First-principles data

## monoclinic ZrO2 in P21/c, vacancy of O, charge +1, spin 1/2, on the O site with 3 Zr at a mean 2.09 Å, about C1 symmetry, nucleus: Zr with 6 O at 2.04 to 2.26 Å, with the most spin
PBEsol on HSE06 geometries results
remark: not checked against measurements
quadrupole interaction constant eQV_zz/h for zirconium-91: -53.4 MHz

## ordered Hf₀.₅Zr₀.₅O₂ in Pc, oxygen–oxygen defect pair (Oᵢ–Oᵢ), polar orthorhombic phase, Hf and Zr in alternate (001) planes, charge -1, spin 1/2, about C1 symmetry, nucleus: Zr with 9 O at 2.04 to 2.82 Å, 2.1 Å from the atom with the most spin
DD-PBE0 on HSE06 geometries results
remark: this charge is never the stable one
quadrupole interaction constant eQV_zz/h for zirconium-91: 30.0 MHz
∫(ρ↑ − ρ↓) dV over the atom's Voronoi cell: -0.014 electrons